Simulation summary

When Li₆PO₅I (F4̄3m) is calculated with SevenNet-l3i5 (machine-learned potential), the lowest optical phonon at the zone centre (negative if imaginary) is 114.7 cm⁻¹.
We ran DFT (PBEsol) on KMg4SbBi2 (P4/mmm) (+2.4% uniaxial strain along [001]) and found that its lowest optical phonon at the zone centre (negative if imaginary) is 40.89 cm⁻¹.
When CaGeTe2 (P4/mmm) is calculated with DFT (LDA), the lowest optical phonon at the zone centre (negative if imaginary) is -94.16 cm⁻¹.
We ran DFT (r2SCAN) on RbNaZnF₆ (P312) (remark: doubtful: a missing or small moment may come from starting with too little spin, or none) and found that its lowest optical phonon at the zone centre (negative if imaginary) is 16.16 cm⁻¹.
When TiNbCAs (P6̄m2) is calculated with DFT (PBEsol), the lowest optical phonon at the zone centre (negative if imaginary) is 131.5 cm⁻¹, the resistivity from phonons at 300 K (in the basal plane) is 34.77 μΩ cm, the resistivity from phonons at 300 K (along c) is 36.98 μΩ cm, the electron-phonon coupling constant λ is 0.177 and the electrons' mean free path at 300 K is 11.00 nm.
We ran DFT (PBEsol) on zinc pyroarsenate (C2/m) (in the Mn₂As₂O₇ lattice) and found that its lowest optical phonon at the zone centre (negative if imaginary) is -74.93 cm⁻¹.
When Zn₄SSe₂Te (I4̄2m) is calculated with DFT (LDA), the lowest optical phonon at the zone centre (negative if imaginary) is 69.03 cm⁻¹.
We ran DFT (r2SCAN) on Cu₃UO₄ (I4/mmm) (remark: doubtful) and found that its lowest optical phonon at the zone centre (negative if imaginary) is -56.42 cm⁻¹.
When AuNi₃ (Pm3̄m) is calculated with DFT (r2SCAN), the lowest optical phonon at the zone centre (negative if imaginary) is 122.3 cm⁻¹.
We ran DFT (PBEsol) on La₂AlTe (Cmcm) and found that its lowest optical phonon at the zone centre (negative if imaginary) is 35.38 cm⁻¹.
When Al₃B₂P₄Sb (R3m) (in the Al₃B₂As₄Sb lattice) is calculated with MACE-MPA-0 (machine-learned potential), the lowest optical phonon at the zone centre (negative if imaginary) is 52.26 cm⁻¹.
When Sr6SSe3Te2 (C2/m) is calculated with PET-OMAD-S (machine-learned potential), the lowest optical phonon at the zone centre (negative if imaginary) is 48.82 cm⁻¹, the mean lattice thermal conductivity at 300 K is 3.791 W/(m K) and the mean lattice thermal conductivity at 300 K with a single isotope of each element is 3.840 W/(m K).
We ran hybrid DFT (HSE06) on Ti₂PdSb₃ (P4̄m2) (in the Hf₂PdSb₃ lattice) and found that its lowest optical phonon at the zone centre (negative if imaginary) is 36.56 cm⁻¹.
We ran PET-OMAD-S (machine-learned potential) on Mg3Cu2In (P4/mmm) and found that its lowest optical phonon at the zone centre (negative if imaginary) is 64.35 cm⁻¹.
When Zr₂N₂Se (P6₃/mmc) (under an applied pressure of 8 GPa) is calculated with DFT (PBEsol), the lowest optical phonon at the zone centre (negative if imaginary) is 84.30 cm⁻¹.
When Sc₂S (P4/nmm) is calculated with hybrid DFT (HSE06), the lowest optical phonon at the zone centre (negative if imaginary) is 121.3 cm⁻¹.